Crystal  Case  Method  Remark  EB(I 3d5/2) (adsorbate-free surface E_vac = 0, calibrated to one experimental line) [eV]
clean GaAs(110)  I atom (in H2ISi; bonded to Si) of reacted SiH2I2 (split into H2ISi (on As) and I (on Ga)), coverage = 0.74/nm2  r2SCAN ΔSCF on r2SCAN+rVV10 geometries  its lab check passed, but had no case like this; other products may be lower  625.47